Simulation summary

PBE gives an Al_Si center in TiMoSi [No. 46] (1-in-8 replacement) a substitution energy E_sub of 1.25 eV. MACE-MPA-0 (machine-learned potential) gives a Zn_Al center (site 4 of 4) in Al4P3Sb [No. 160] (1-in-16 replacement) a substitution energy E_sub of 0.52 eV.